First-principles data

OH-terminated α-cristobalite SiO2(101) with 4.9 OH nm⁻² as single silanols, reaction O-Ge(OEt)3* + Te(SiMe3)2 → O-Ge(OEt)2(Te(SiMe3))* + SiMe3(OEt) (ligand swap with a co-reactant; following O-H* + Ge(OEt)4 → O-Ge(OEt)3* + EtOH; the grafted Ge is bonded to one O of the surface), periodic cell with a 1.63 nm² cross section
functional: HSE06-D3(BJ)//r²SCAN+rVV10 with a ωB97M-V cluster correction
remark: not checked against measurements
energy change on reactant adsorption (adsorbed minus separated): -0.77 eV
reaction energy from separated reactants to separated products: -0.84 eV
relative energy of the adsorbed product state before desorption (separated reactants = 0): -1.51 eV
energy of desorption of the volatile reaction product: 0.67 eV